PBEsol + dilute-defect thermodynamics run on Al5W in P6_322, aluminum-site vacancy, Al 2b site (remark: not checked against measurements) finished: effective formation energy at low temperature (stoichiometric crystal) = 1.76 eV
PBEsol + dilute-defect thermodynamics run on Al3V in I4/mmm, aluminum-site vacancy, Al(4d) site in the D0_22 phase (remark: not checked against measurements) finished: effective formation energy at low temperature (stoichiometric crystal) = 1.91 eV
r2SCAN + dilute-defect thermodynamics run on MoSi2 in I4/mmm, silicon-site vacancy (remark: not checked against measurements; may not be converged with the cell's size) finished: effective formation energy at low temperature (stoichiometric crystal) = 2.46 eV
PBEsol + dilute-defect thermodynamics run on Al8Mo3 in C2/m, aluminum-site vacancy, Al(4i), nearest neighbor Al at 2.65 Å, β = 101° (remark: not checked against measurements) finished: effective formation energy at low temperature (stoichiometric crystal) = 2.07 eV
RPBE + dilute-defect thermodynamics run on Al6Re in Cmcm, rhenium-on-aluminum antisite defect, 8e sublattice of Al (remark: not checked against measurements) finished: effective formation energy at low temperature (stoichiometric crystal) = 2.26 eV
RPBE + dilute-defect thermodynamics run on Ni5Al3 in Cmmm, nickel-site vacancy, the 2a Ni site, with the a axis shorter than b (remark: not checked against measurements) finished: effective formation energy at low temperature (stoichiometric crystal) = 1.29 eV
r2SCAN + dilute-defect thermodynamics run on Al2Ti in Cmmm, interstitial titanium, in the setting with a < b (remark: not checked against measurements) finished: effective formation energy at low temperature (stoichiometric crystal) = 4.33 eV
PBEsol + dilute-defect thermodynamics run on RhSi in Pnma, interstitial rhodium (remark: not checked against measurements; may depend on the cell's size) finished: effective formation energy at low temperature (stoichiometric crystal) = 3.00 eV